{"compound": "one Sn atom on substrate-free graphene with a complex of one C vacancy and 3 N substitutionals on its rim sites", "method": "rev-vdW-DF2 on r2SCAN+rVV10 geometries", "remark": "not checked against measurements", "barrier to pass through the sheet from where it lands [eV]": 5.54}
{"compound": "LuZnSn2", "space_group": "P4/nmm", "system": "r2SCAN structure", "method": "DFT-r2SCAN", "mean Fermi velocity [×10⁵ m/s]": 8.95}